First-principles data

formula & system & method & remark & result \\
\hline
BH$_3$ on the (321) surface of molybdenum precovered with 3.6 N(CH$_3$)$_2$ species per nm² & supercell area of 1.11 nm² & r²SCAN+rVV10//rev-vdW-DF2 & the same calculation in rev-vdW-DF2 missed its lab check on clean surfaces & adsorption energy, with more negative values meaning stronger binding -2.93 eV; change in E$_{ads}$ with respect to the pristine surface (positive = less strongly bound) 0.19 eV \\
HfCp(NMe2)3 adsorbed on GaN(0001), with OH on three in four of the top Ga atoms and H2O on the rest & molecularly adsorbed at 0.95 per nm² & r²SCAN+rVV10 & not checked against measurements; the slab has an unscreened polarization field; the surface is metastable, as it has a lower form & E$_{ad}$ (negative values indicate attraction to the surface) -0.82 eV \\